DFT results

B2 NiHf (Pm3̄m, #221) / N12-SX / DOS within ~0.2 eV of EF 0.583 states/eV per atom / average Fermi velocity 6.614 10⁵ m/s
36H-SiC (P3m1, #156), under biaxial strain of -2.25% in the (0001) plane, other dimensions fixed / HSE / theoretical band gap 2.63 eV; vs measured: unstrained SiC (4H, P63mc): band gap 3.26 eV (300 K)